Simulation summary

We ran LAK on r²SCAN geometries on a hydroxyl's H at interstitial H (charge +1) in amorphous In-Ga-Zn oxide (In:Ga:Zn = 5:1:3) (remark: such values missed their lab check, which had only other elements; a learned potential made the glass; some sites aren't minima in HSE06; some sites include a lasting rearrangement of the glass) and found that its arithmetic mean of the ²H C_Q magnitudes at 25 sites is 0.218 MHz, its min. absolute ²H QCC (C_Q, 25 sites) is 0.106 MHz, its largest absolute ²H quadrupole coupling constant C_Q among 25 sites is 0.302 MHz, its SD (1σ) of abs(C_Q) for ²H over 25 sites is 0.049 MHz, its site-averaged ²H NMR quadrupolar coupling magnitude C_Q (8 sites whose oxygen is bonded to 2 indium and 1 zinc neighbours) is 0.240 MHz and its size of the quadrupole coupling C_Q of ²H, mean over the 7 sites where its O is bonded to 3 In is 0.202 MHz.
We ran LAK on r²SCAN geometries on an H on metal at an O vacancy holding one H (charge +1) in amorphous In-Ga-O with In:Ga = 1:2 (remark: such values missed their lab check, which had only other elements; a learned potential made the glass; some sites aren't minima in HSE06; some sites include a lasting rearrangement of the glass) and found that its average of abs(C_Q) for hydrogen-2 over the 3 sites where it is bound to 2 In and 1 Ga is 0.063 MHz and its average of abs(C_Q) for hydrogen-2 over the 7 sites where it is bound to 1 In and 1 Ga is 0.072 MHz.
We ran LAK on r²SCAN geometries on a hydroxyl's H at interstitial H (charge -1; with two electrons trapped on metals) in amorphous In-Ga-Zn oxide (In:Ga:Zn = 1:4:1) (remark: such values missed their lab check, which had only other elements; a learned potential made the glass; some sites may ionize in a larger cell; some sites aren't minima in HSE06; most sites include a lasting rearrangement of the glass; most sites are probably less stable than at charge +1) and found that its site-averaged ²H NMR quadrupolar coupling magnitude C_Q (4 sites whose oxygen is bonded to 1 indium and 2 gallium neighbours) is 0.221 MHz and its size of the quadrupole coupling C_Q of ²H (mean over the 4 sites where its O is bonded to 1 In, 1 Ga and 1 Zn) is 0.268 MHz.
When a hydroxyl's H at interstitial H (charge +1) in amorphous indium gallium zinc oxide with an atomic ratio of In:Ga:Zn = 1:1:2 is calculated with LAK on r²SCAN geometries (remark: such values missed their lab check, which had only other elements; a learned potential made the glass; some sites include a lasting rearrangement of the glass), the arithmetic mean of the ²H C_Q magnitudes at 34 sites is 0.236 MHz, the min. absolute ²H QCC (C_Q, 34 sites) is 0.143 MHz, the largest absolute ²H quadrupole coupling constant C_Q among 34 sites is 0.308 MHz, the SD (1σ) of abs(C_Q) for ²H over 34 sites is 0.049 MHz and the site-averaged ²H NMR quadrupolar coupling magnitude C_Q (7 sites whose oxygen is bonded to 2 indium and 1 zinc neighbours) is 0.247 MHz.
When a hydroxyl's H at interstitial H (charge +1) in amorphous indium gallium zinc oxide with an atomic ratio of In:Ga:Zn = 1:1:4 is calculated with r2SCAN meta-GGA (remark: such values missed their lab check, which had only other elements; a learned potential made the glass; most sites include a lasting rearrangement of the glass), the arithmetic mean of the ²H C_Q magnitudes at 23 sites is 0.225 MHz, the min. absolute ²H QCC (C_Q, 23 sites) is 0.165 MHz, the largest absolute ²H quadrupole coupling constant C_Q among 23 sites is 0.297 MHz, the SD (1σ) of abs(C_Q) for ²H over 23 sites is 0.036 MHz, the site-averaged ²H NMR quadrupolar coupling magnitude C_Q (4 sites whose oxygen is bonded to 1 gallium and 2 zinc neighbours) is 0.207 MHz and the site-averaged ²H NMR quadrupolar coupling magnitude C_Q (6 sites whose oxygen is bonded to 1 indium and 2 zinc neighbours) is 0.217 MHz.
We ran LAK on r²SCAN geometries on a hydroxyl's H at two interstitial H from a split H2 (charge 0) in amorphous In-Zn-O with In:Zn = 2:1 (remark: such values missed their lab check, which had only other elements; a learned potential made the glass) and found that its arithmetic mean of the ²H C_Q magnitudes at 4 sites is 0.212 MHz, its min. absolute ²H QCC (C_Q, 4 sites) is 0.167 MHz, its largest absolute ²H quadrupole coupling constant C_Q among 4 sites is 0.270 MHz and its SD (1σ) of abs(C_Q) for ²H over 4 sites is 0.043 MHz.
We ran LAK on r²SCAN geometries on an H on metal at an O vacancy holding two H (charge +2) in amorphous indium gallium zinc oxide with an atomic ratio of In:Ga:Zn = 2:1:3 (remark: such values missed their lab check, which had only other elements; a learned potential made the glass; some sites include a lasting rearrangement of the glass) and found that its arithmetic mean of the ²H C_Q magnitudes at 7 sites is 0.055 MHz, its min. absolute ²H QCC (C_Q, 7 sites) is 0.029 MHz, its largest absolute ²H quadrupole coupling constant C_Q among 7 sites is 0.068 MHz and its SD (1σ) of abs(C_Q) for ²H over 7 sites is 0.013 MHz.
When an H on metal at an O vacancy holding two H (charge 0) in amorphous In-Ga-Zn oxide (In:Ga:Zn = 4:2:3) is calculated with r2SCAN meta-GGA (remark: such values missed their lab check, which had only other elements; a learned potential made the glass), the arithmetic mean of the ²H C_Q magnitudes at 12 sites is 0.060 MHz, the min. absolute ²H QCC (C_Q, 12 sites) is 0.033 MHz, the largest absolute ²H quadrupole coupling constant C_Q among 12 sites is 0.093 MHz and the SD (1σ) of abs(C_Q) for ²H over 12 sites is 0.019 MHz.
We ran HSE06 on r²SCAN geometries on a hydroxyl's H at interstitial H (charge -1; with two electrons trapped on metals) in InGaZnO4 (amorphous) (remark: such values missed their lab check, which had only other elements; a learned potential made the glass; some sites may ionize in a larger cell; some sites aren't minima in HSE06; most sites include a lasting rearrangement of the glass; most sites are probably less stable than at charge +1) and found that its arithmetic mean of the ²H C_Q magnitudes at 64 sites is 0.243 MHz, its min. absolute ²H QCC (C_Q, 64 sites) is 0.149 MHz, its largest absolute ²H quadrupole coupling constant C_Q among 64 sites is 0.308 MHz, its SD (1σ) of abs(C_Q) for ²H over 64 sites is 0.039 MHz and its size of the quadrupole coupling C_Q of ²H, mean over the 5 sites where its O is bonded to 2 Ga is 0.234 MHz.
When an H on metal at interstitial H (charge -1) in amorphous Ga-Zn-O with Ga:Zn = 1:2 is calculated with LAK on r²SCAN geometries (remark: such values missed their lab check, which had only other elements; a learned potential made the glass; some sites include a lasting rearrangement of the glass; most sites probably have a lower form), the mean magnitude of the nuclear quadrupole coupling constant C_Q of ²H over the 16 sites bonded to 2 Zn is 0.064 MHz.
We ran LAK on r²SCAN geometries on an H on metal at an O vacancy holding one H (charge -1; with two electrons trapped on metals) in amorphous indium gallium zinc oxide with an atomic ratio of In:Ga:Zn = 2:1:1 (remark: such values missed their lab check, which had only other elements; a learned potential made the glass; most sites may ionize in a larger cell; some sites aren't minima in HSE06; some sites include a lasting rearrangement of the glass; most sites are probably less stable than at charge +1) and found that its arithmetic mean of the ²H C_Q magnitudes at 34 sites is 0.062 MHz, its min. absolute ²H QCC (C_Q, 34 sites) is 0.026 MHz, its largest absolute ²H quadrupole coupling constant C_Q among 34 sites is 0.096 MHz, its SD (1σ) of abs(C_Q) for ²H over 34 sites is 0.019 MHz, its mean magnitude of the nuclear quadrupole coupling constant C_Q of ²H over the 3 sites bonded to 1 In is 0.058 MHz and its mean magnitude of the nuclear quadrupole coupling constant C_Q of ²H over the 5 sites bonded to 2 In is 0.054 MHz.
We ran HSE06 on r²SCAN geometries on an H on metal at interstitial H (charge -1) in amorphous In-Ga-O with In:Ga = 2:1 (remark: such values missed their lab check, which had only other elements; a learned potential made the glass; some sites aren't minima in HSE06; some sites include a lasting rearrangement of the glass; most sites probably have a lower form) and found that its mean magnitude of the nuclear quadrupole coupling constant C_Q of ²H over the 14 sites bonded to 2 In is 0.056 MHz, its mean magnitude of the nuclear quadrupole coupling constant C_Q of ²H over the 3 sites bonded to 3 In is 0.044 MHz and its average of abs(C_Q) for hydrogen-2 over the 8 sites where it is bound to 1 In and 1 Ga is 0.068 MHz.